Calculated properties

a tetragonal OsAl2(110)/cubic GaAs(110) stack, lattice match 3 was studied in r²SCAN+rVV10, where its work of separation equals 1.77 J/m², its shortest distance across equals 2.47 Å and its interface dipole equals -0.0543 eV.
In experiments on Cr on CdTe, the Schottky barrier for holes is 0.99 eV (single crystal, p-type, stoichiometric surface, cleaved or hydrogen heat treated). Cr on a CdTe(001) substrate was studied in r²SCAN with HSE06 band edges (remark: this method failed a lab check: a barrier's change between two contacts on one III–V crystal; this method failed a lab check: a barrier's change between two nitrides or other such compounds on Si or Ge), where its electron barrier equals 0.208 eV and its hole barrier equals 1.04 eV.
a cubic Cu(111)/orthorhombic Cd2GeAs4(100) stack, lattice match 4 was studied in r²SCAN+rVV10 (remark: this method failed a lab check: work of separation), where its work of separation equals 1.70 J/m².
Within r²SCAN+rVV10, a hexagonal Cd(10-10)/hexagonal YInO3(11-20) stack (remark: this method failed a lab check: work of separation) is found to have a work of separation of 0.870 J/m².
Within r²SCAN+rVV10, ordered Ga0.5Al0.5P (space group No. 115) is found to have a density of 3.25 g/cm³, an energy above competing phases of 4 meV/atom and a cohesive energy of 4.09 eV/atom.
a tetragonal TiAl3(112)/trigonal GeO2(10-10) stack was studied in r²SCAN+rVV10, where its shortest distance across equals 1.84 Å.
a film of TiO2(101) (P4_2/mnm) on trigonal SrSb2O6(10-11), lattice match 2 was studied in r²SCAN+rVV10 with HSE06 band edges, where its valence offset (film less substrate) equals 1.34 eV and its conduction offset (film less substrate) equals -0.144 eV.
hexagonal AuSn(10-11) on a tetragonal Cu2HgSiTe4(001) substrate was studied in r²SCAN+rVV10 with HSE06 band edges (remark: this method failed a lab check: a barrier's change between two metals on one substrate), where its electron barrier equals -0.0133 eV and its hole barrier equals 0.707 eV.
a triclinic HfZrO4(001) [baddeleyite (001)]/cubic HfO2(110) stack was studied in r²SCAN+rVV10, where its work of separation equals 2.25 J/m², its shortest distance across equals 1.93 Å and its interface dipole equals 1.56 eV.
In the lab, WSi2 on GaAs shows a Schottky barrier for electrons of 0.7 eV (sputtered WSi2 under Ti-Pt-Au, ideality factor 1.4). Within r²SCAN with HSE06 band edges, WSi2 on GaAs(110) (remark: this method failed a lab check: a barrier's change between two contacts on one III–V crystal; this method failed a lab check: a barrier's change between two nitrides or other such compounds on Si or Ge) is found to have an electron barrier of 0.593 eV and a hole barrier of 0.633 eV.
Within r²SCAN+rVV10 with HSE06 band edges, a film of orthorhombic Sb2S3(100) on cubic SiGe(110) is found to have a valence offset (film less substrate) of -1.28 eV and a conduction offset (film less substrate) of -0.499 eV.
Within DFT-r2SCAN, TaAu (space group No. 123) is found to have a density of 18.12 g/cm³, an energy above competing phases of 103 meV/atom, a cohesive energy of 5.73 eV/atom and a states at Fermi level of 0.59 per eV per atom.